DFT results

According to DFT (PBEsol), orthorhombic sodium lanthanum oxide (Pmmn) has a calculated least direct gap of 3.45 eV. According to HSE06 hybrid DFT, cubic Ba2ZrTiO6 (Fm-3m) has a volume of 13.6 Å³/atom. At the HSEsol level, Cs2AgSb (Cmcm) shows a calculated band gap of 1.28 eV. At the r²SCAN+U level, cubic PbTiF6 (Fm-3m) (element: K) shows a mean binding energy of K in the voids of 2.38 eV per atom, a mean voltage on filling with K of 2.38 V, a swelling on filling with K of 1.0 %, a K atoms taken up per formula unit of 1 and an energy above rivals once filled with K of 75 meV per atom. At the r²SCAN+U level, cubic Cs2RbVCl6 (Fm-3m) shows a largest atomic moment of 1.75 μB, a magnetisation of 0.07 T and a lead of parallel spins over the best other order of 0.0 meV per magnetic atom. At the r²SCAN+U level, tetragonal Ac2NiTcO6 (P4/mbm) shows a largest atomic moment of 1.64 μB, a magnetisation of 0.00 T and a lead of parallel spins over the best other order of -119 meV per magnetic atom. At the r²SCAN+rVV10 level, orthorhombic AgMnCl3 (Cmc2_1) shows a density of 3.90 g/cm³, an energy above competing phases of 68 meV/atom and a cohesive energy of 3.32 eV/atom. At the r2SCAN meta-GGA level, NiMnF4 (I41md) shows a magnetic moment of 0.00 μB/atom. According to r2SCAN meta-GGA, Li3BS3 (R3m) has a magnetic moment of 0.00 μB/atom. At the HSE06 hybrid DFT level, tetragonal RaAg2Hg2S4 (P4/nbm) shows a calculated least direct gap of 2.52 eV. At the DFT (PBE) level, monoclinic Cs10Cu2Te2Se5 (Cm) shows a density of 3.55 g/cm³ and a cohesive energy of 2.62 eV/atom. At the r²SCAN0 level, CsBeF3 (Cmc21) shows a magnetic moment of 0.00 μB/atom. According to r²SCAN+U, monoclinic NiSbO3F (Cc) has a largest atomic moment of 1.69 μB, a magnetisation of 0.00 T and a lead of parallel spins over the best other order of -13 meV per magnetic atom. At the r2SCAN meta-GGA level, SrCrO2 (Amm2) shows a density of 5.02 g/cm³ and a cohesive energy of 5.24 eV/atom. According to r²SCAN+rVV10, rhombohedral W3AsTe5 (R-3m) has a magnetic moment of 0.00 μB/atom. According to r2SCAN meta-GGA, trigonal Y2CuTe3Cl (P3m1) has a volume of 30.1 Å³/atom. According to r²SCAN+rVV10, Ba3Zr3O6N2 (C2/m) has an energy above competing phases of 29 meV/atom. At the DFT (PBE) level, orthorhombic Li5Sn (Cmcm) shows a calculated band gap of 0.00 eV. According to r²SCAN+rVV10, tetragonal InAlF4 (P4/mbm) has a volume of 13.4 Å³/atom. At the HSE06 hybrid DFT level, Cs2PdBi2 (Cmcm) shows a calculated least direct gap of 1.23 eV and a density of 6.12 g/cm³. At the r²SCAN+rVV10 level, monoclinic BaSnS2 (Cc) shows a formation energy of -1.51 eV/atom. At the r2SCAN meta-GGA level, triclinic SrPdB2O5 (P1) shows a shear modulus of 27 GPa and a Young's modulus of 69 GPa. At the r2SCAN meta-GGA level, tetragonal Pr4MnFe3Si4 (P-4m2) shows a volume of 20.3 Å³/atom. At the r2SCAN meta-GGA level, Hf3Fe2Ni2Si4 (Imm2) shows a density of 9.40 g/cm³, a cohesive energy of 5.84 eV/atom and a states at Fermi level of 0.353 per eV per atom. According to r2SCAN meta-GGA, cubic CdClF (P2_13) (species: Cl2, start: crystal) (remark: the crystal is unstable) has an energy to give off Cl2 of 3.99 eV per molecule. According to r2SCAN meta-GGA, tetragonal Sr2InRuO6 (P4_2/n) has a volume of 13.0 Å³/atom. At the DFT (PBE) level, tetragonal Na4SnTe4 (P-42_1c) shows a calculated band gap of 0.91 eV. At the r²SCAN+rVV10 level, monoclinic Ba3Se4I2 (C2/c) shows a formation energy of -1.80 eV/atom. According to r2SCAN meta-GGA, hexagonal YAuSb (P6_3/mmc) has a volume of 24.6 Å³/atom. At the r2SCAN meta-GGA level, trigonal Li3Nd2LuS6 (P-3m1) shows a volume of 21.3 Å³/atom. At the r²SCAN+rVV10 level, rhombohedral Re3Se2Br5 (R3) shows a density of 6.23 g/cm³, an energy above competing phases of 48 meV/atom and a cohesive energy of 4.15 eV/atom. At the r²SCAN+U level, rhombohedral Sr4MnO5 (R-3m) shows a largest atomic moment of 4.37 μB, a magnetisation of 0.00 T and a lead of parallel spins over the best other order of -41 meV per magnetic atom.